Simulation summary

When the reaction O-[C6H15Si]* + Ru(EtCp)2 → O-Ru(EtCp)* + [C6H15Si]EtCp (Ru(EtCp)2 = bis(ethylcyclopentadienyl)ruthenium) at a full inhibitor layer of butyl(dimethylamino)dimethylsilane (bound by SiMe2(nBu)(NMe2) + H* → SiC6H15* + C2H7N; 0.7 per nm²) on methylated amorphous SiO2 (a model of SiOCH), with 2.8 Si-CH3 and 1.4 OH per nm² (1.45 nm² cell, gas at 10 Pa) is calculated with transition-state theory on rev-vdW-DF2//r2SCAN+rVV10 (remark: not checked against measurements; a higher saddle may lie on the way; from a constrained structure, not a true saddle; one patch of a glass that a learned potential made; the slab may have a lower form; with estimated vibrations), the common logarithm of the forward reaction rate coefficient (per second, from the adsorbed state) at 250 °C is -21.2.